DFT results

Formula & Symmetry & System & Functional & Result \\
\hline
Sr-Ga-Al compound SrGa2Al6 & P4/mmm, tetragonal & germanium on the aluminum site (site 2 of 3), sublattice concentration 1/24 & MACE-MPA-0 (machine-learned potential) & ΔE_sub 0.28 eV \\
Y2Rh2Au & P4/mbm & - & r²SCAN & density of electronic states g(E) within roughly 0.2 eV on either side of the Fermi level 0.545 states/eV per atom \\